| formula | system | method | remark | result |
|---|---|---|---|---|
| a-In2O3 | 108 O atoms, melt-quench model no. 7, without defects | LAK on r²SCAN geometries | such values missed their lab check; a learned potential made the glass | average magnitude of the ¹⁷O quadrupole coupling constant C_Q over all O atoms 2.92 MHz; mean absolute ¹⁷O quadrupolar coupling constant C_Q over the 44 sites coordinated by 3 metal atoms 4.08 MHz; mean absolute ¹⁷O quadrupolar coupling constant C_Q over the 64 sites coordinated by 4 metal atoms 2.12 MHz |
| amorphous ternary oxide containing indium and zinc in a mole ratio of 1 to 5 | defect-free | LAK on r²SCAN geometries | such values missed their lab check; a learned potential made the glass | mean absolute ¹⁷O quadrupolar coupling constant C_Q averaged over 6 quenched samples 2.30 MHz; average magnitude of the ¹⁷O quadrupole coupling constant C_Q, lowest of 6 melt-quenched structures 2.22 MHz; site-averaged absolute NQCC (C_Q) of O-17, maximum among 6 quenched structures 2.42 MHz; 1σ spread of the average magnitude of the ¹⁷O nuclear quadrupole coupling constant (C_Q) over 6 quenched structures 0.07 MHz; average absolute ⁶⁷Zn quadrupole coupling constant C_Q over 6 quenched models 20.3 MHz; minimum mean magnitude of the ⁶⁷Zn nuclear quadrupole coupling constant C_Q over 6 quenched samples 19.3 MHz |
| a-InGaZnO (In:Ga:Zn = 1:4:1) | 102 O atoms, melt-quench model no. 5, without defects | r²SCAN with semicore states | such values missed their lab check; a learned potential made the glass | average magnitude of the ¹⁷O quadrupole coupling constant C_Q over all O atoms 4.69 MHz; mean absolute ¹⁷O quadrupolar coupling constant C_Q over the 78 sites coordinated by 3 metal atoms 5.21 MHz; mean absolute ¹⁷O quadrupolar coupling constant C_Q over the 24 sites coordinated by 4 metal atoms 3.01 MHz |
| amorphous ternary oxide containing gallium and zinc in a mole ratio of 5 to 1 | 102 O atoms, melt-quench model no. 8, without defects | LAK on r²SCAN geometries | such values missed their lab check; a learned potential made the glass | average magnitude of the ¹⁷O quadrupole coupling constant C_Q over all O atoms 4.52 MHz; mean absolute ¹⁷O quadrupolar coupling constant C_Q over the 84 sites coordinated by 3 metal atoms 4.87 MHz; mean absolute ¹⁷O quadrupolar coupling constant C_Q over the 16 sites coordinated by 4 metal atoms 2.68 MHz |
| amorphous Ga-Zn oxide (Ga:Zn = 1:2) | 84 O atoms, defect-free, quenched sample 4 | LAK on r²SCAN geometries | such values missed their lab check; a learned potential made the glass | average magnitude of the ¹⁷O quadrupole coupling constant C_Q over all O atoms 3.39 MHz; mean absolute ¹⁷O quadrupolar coupling constant C_Q over the 39 sites coordinated by 3 metal atoms 4.42 MHz; mean absolute ¹⁷O quadrupolar coupling constant C_Q over the 45 sites coordinated by 4 metal atoms 2.50 MHz |
| a-InGaZnO (In:Ga:Zn = 10:1:1) | defect-free | r²SCAN with semicore states | such values missed their lab check; a learned potential made the glass | mean absolute ¹⁷O quadrupolar coupling constant C_Q averaged over 7 quenched samples 3.09 MHz; average magnitude of the ¹⁷O quadrupole coupling constant C_Q, lowest of 7 melt-quenched structures 2.94 MHz; site-averaged absolute NQCC (C_Q) of O-17, maximum among 7 quenched structures 3.31 MHz; 1σ spread of the average magnitude of the ¹⁷O nuclear quadrupole coupling constant (C_Q) over 7 quenched structures 0.12 MHz; average absolute ⁶⁷Zn quadrupole coupling constant C_Q over 7 quenched models 22.3 MHz; minimum mean magnitude of the ⁶⁷Zn nuclear quadrupole coupling constant C_Q over 7 quenched samples 15.8 MHz |
| amorphous ternary oxide containing indium and zinc in a mole ratio of 2 to 1 | 96 O atoms, melt-quench model no. 7, without defects | LAK on r²SCAN geometries | such values missed their lab check; a learned potential made the glass | average magnitude of the ¹⁷O quadrupole coupling constant C_Q over all O atoms 2.57 MHz; mean absolute ¹⁷O quadrupolar coupling constant C_Q over the 20 sites coordinated by 3 metal atoms 3.76 MHz; mean absolute ¹⁷O quadrupolar coupling constant C_Q over the 76 sites coordinated by 4 metal atoms 2.26 MHz |